Calculated properties

| Formula | System | Functional | Remark | Vertical ionization energy [eV] | First adiabatic ionization energy [eV] | Vertical electron affinity (VEA) [eV] | Adiabatic electron affinity Eea [eV] | E(neutral) − E(anion) at the anion's equilibrium geometry [eV] |
|---|---|---|---|---|---|---|---|---|
| gaseous SnFBr2 | name: dibromofluorotin | B2GP-PLYP-D3(BJ)//ωB97X-D3(BJ) | not checked against measurements | 9.51 | 8.67 | 3.36 | 4.07 | 4.45 |